Computed values

* Sc<sub>3</sub>Se (P1, no. 1), neutral C<sub>i</sub>, 32-atom cell, Sc-rich: SOGGA (remark: doubtful: it includes the strain energy of another functional's geometry) defect formation energy -0.2 eV
* CsKPt<sub>2</sub>O<sub>4</sub> (Amm2, no. 38), (0 1 0) slab, 5.1 Å film: DFT-r2SCAN surface energy 0.1 J/m²